{"compound": "NaMnP", "space_group": "P4/nmm", "system": "-1.5% biaxial strain in the (100) plane", "method": "GGA-PBEsol", "lattice constant c [Å]": 6.920, "density [g/cm³]": 3.808, "mean distance to the nearest neighbour [Å]": 2.461, "shortest distance from Na to its first shell of neighbours [Å]": 2.869, "longest distance from Na to its first shell of neighbours [Å]": 3.279, "strain normal to the (100) plane [%]": 1.383, "observed": "unstrained NaMnP (Cu2Sb type, P4/nmm): density 3.13 g/cm³ (measured density)"}
{"compound": "Cd3MgZn2O6", "space_group": "P31m", "system": "+1% uniaxial strain along [11-20]", "method": "r²SCAN", "lattice constant c [Å]": 5.611, "density [g/cm³]": 5.824, "mean distance to the nearest neighbour [Å]": 2.019, "shortest distance from O to its first shell of neighbours [Å]": 1.940, "longest distance from O to its first shell of neighbours [Å]": 2.201, "mean transverse strain [%]": -0.358}
{"compound": "beta-Si3N4", "system": "+2.25% biaxial strain in the (11-20) plane", "method": "GGA-PBEsol", "lattice constant c [Å]": 2.977, "density [g/cm³]": 3.090, "mean distance to the nearest neighbour [Å]": 1.747, "shortest distance from Si to its first shell of neighbours [Å]": 1.741, "longest distance from Si to its first shell of neighbours [Å]": 1.771, "strain normal to the (11-20) plane [%]": -1.666, "observed": "unstrained Si3N4 (β, P63/m): a = 7.607, c = 2.911 Å (ceramic, sintered with BeO and MgO additions, X-ray diffraction), density 3.2 g/cm³ (whisker)"}
{"compound": "BAs", "space_group": "P6_3/mmc", "method": "rev-vdW-DF2", "remark": "doubtful", "lattice constant c [Å]": 7.430}